With rev-vdW-DF2, we obtain for Lu2Ge2O5 [P-3m1] an enthalpy of formation of -2.30 eV atom⁻¹.

With PBE+D3(BJ), we obtain for ordered In0.6Ga0.4P0.8As0.2 [R3m] (remark: doubtful: it includes the strain energy of another functional's geometry) an enthalpy of formation of -0.22 eV atom⁻¹.

Calculations on In3Al3NSb5 [P3m1] with DFT-LDA yield an enthalpy of formation of 0.08 eV atom⁻¹.

Calculations on Al4NiPt3 [R3] with vdW-DF2 yield an enthalpy of formation of -0.91 eV atom⁻¹.

With GGA-PBE, we obtain for Hf3LaSrLiO9 [P3m1] an enthalpy of formation of -3.25 eV atom⁻¹.

Calculations on BTaC2 [P63mc] with PET-OMat-S (machine-learned potential) yield an enthalpy of formation of 0.54 eV atom⁻¹.

With DFT-LDA, we obtain for HfTaC2 [P-6m2] (remark: doubtful: it includes the strain energy of another functional's geometry) an enthalpy of formation of -0.57 eV atom⁻¹.

Calculations on ordered Hf0.5Ti0.5SiO4 [I-4] with GGA-PBEsol yield an enthalpy of formation of -3.06 eV atom⁻¹.